Relaxed structures from a DFT study of perovskite SrZrO3 with 1 Al for Zr and 1 F for O in 8 formula units; lowest arrangement found, stress-free

They can include metastable forms, forms that only their symmetry keeps from distorting, and reference structures, such as a clean host or a free molecule. Many lattices were held, and may come from another functional. Learned potentials proposed many of the starting structures, and made any amorphous part.

A crystal, started in the perovskite structure (1 Al, 1 F, 23 O, 8 Sr and 7 Zr atoms), relaxed in PBEsol with the lattice free:
40
Lattice="8.1026 -0.0003 -0.0154 -0.0003 8.1444 -0.0048 -0.0154 -0.0048 8.1105" pbc="T T T"
O 6.244 5.729 -0.014
Sr 3.886 8.068 -0.006
Sr 8.052 8.094 0.105
O 5.798 0 1.57
O 4.044 2.446 1.718
O 1.601 4.063 1.898
O 4.049 5.706 1.863
Zr 2.024 2.024 2.02
Zr 6.071 2.038 2.01
Zr 2.025 6.113 2.037
Zr 6.068 6.121 2.021
O -0.004 6.497 2.189
O 2.461 8.134 2.18
O 0.001 1.628 2.305
O 6.354 4.082 2.441
Sr 4.086 4.107 3.919
O 5.761 1.653 4.038
O 5.901 6.514 4.043
O 2.358 2.196 4.071
Sr 0.123 4.155 4.059
O 2.165 5.92 4.146
Sr 7.983 8.105 4.147
Sr 3.931 8.083 4.209
O 0.017 2.222 5.723
O 5.786 4.069 5.745
F 1.82 8.051 5.833
O 0.079 5.899 5.938
Zr 6.07 2.03 6.07
Zr 2.039 2.178 6.103
Al 2.033 5.993 6.097
Zr 6.067 6.113 6.068
O 3.95 6.336 6.225
O 2.209 4.134 6.331
O 6.367 -0.004 6.38
O 4.025 1.711 6.378
Sr 4.168 4.144 8.005
Sr 0.083 4.182 8.006
O 1.86 6.31 8.027
O 1.712 1.714 8.082
O 6.374 2.439 8.085

A crystal, started in the perovskite structure (1 Al, 1 F, 23 O, 8 Sr and 7 Zr atoms), relaxed in r2SCAN+rVV10 with the lattice free:
40
Lattice="8.1185 0.0034 -0.0049 0.0034 8.1604 -0.0067 -0.0049 -0.0066 8.1257" pbc="T T T"
O 6.226 5.742 -0.008
Sr 8.082 8.113 0.086
O 5.804 0.001 1.593
O 4.055 2.446 1.721
O 1.621 4.072 1.924
O 4.062 5.72 1.906
Zr 2.032 2.027 2.026
Zr 6.088 2.043 2.022
Zr 2.037 6.126 2.04
Zr 6.086 6.134 2.03
O 0.003 6.501 2.153
O 2.464 8.15 2.163
O 0.006 1.633 2.316
O 6.382 4.091 2.44
Sr 4.093 4.114 3.953
O 5.763 1.672 4.054
O 2.376 2.166 4.082
Sr 0.115 4.166 4.085
O 5.955 6.523 4.058
O 2.142 5.972 4.162
Sr 3.956 8.092 4.199
Sr 8.051 8.107 4.162
O 0.026 2.181 5.722
O 5.85 4.079 5.751
F 1.861 8.063 5.892
O 0.096 5.948 5.979
Zr 6.091 2.035 6.089
Zr 2.047 2.182 6.113
Al 2.045 6.007 6.108
Zr 6.089 6.127 6.087
O 3.962 6.321 6.21
O 2.196 4.149 6.3
O 4.039 1.762 6.41
O 6.341 8.157 6.41
Sr 0.087 4.192 8.046
Sr 4.155 4.157 8.025
O 1.911 6.294 8.035
O 1.714 1.754 8.099
O 6.41 2.431 8.108
Sr 3.912 8.08 8.104

A crystal, started in the perovskite structure (1 Al, 1 F, 23 O, 8 Sr and 7 Zr atoms), relaxed in LDA with the lattice free:
40
Lattice="8.0333 0.0011 -0.016 0.0011 8.0698 -0.0063 -0.016 -0.0063 8.0423" pbc="T T T"
O 6.205 5.665 -0.015
Sr 3.845 7.993 -0.005
Sr 7.978 8.017 0.112
O 5.745 0.002 1.534
O 4.009 2.44 1.691
O 4.014 5.636 1.832
O 1.569 4.026 1.884
Zr 2.008 2.004 2.002
Zr 6.019 2.02 1.992
Zr 2.009 6.057 2.02
Zr 6.015 6.066 2.004
O -0.004 6.451 2.184
O 2.462 8.059 2.162
O 0.001 1.596 2.293
O 6.303 4.046 2.441
Sr 4.054 4.066 3.875
O 5.699 1.626 4.002
O 2.354 2.174 4.036
Sr 0.131 4.117 4.025
O 5.838 6.474 4.008
O 2.157 5.866 4.113
Sr 7.912 8.031 4.123
Sr 3.887 8.01 4.185
O 0.017 2.201 5.656
O 5.729 4.033 5.683
F 1.805 7.972 5.78
O 0.082 5.846 5.877
Zr 6.018 2.012 6.018
Al 2.015 5.945 6.045
Zr 6.015 6.059 6.015
Zr 2.021 2.152 6.052
O 3.914 6.283 6.181
O 6.323 -0.002 6.335
O 3.99 1.684 6.333
O 2.19 4.099 6.28
Sr 0.093 4.144 7.928
Sr 4.142 4.105 7.922
O 1.687 1.683 8.013
O 6.328 2.436 8.016
O 1.833 6.257 7.957
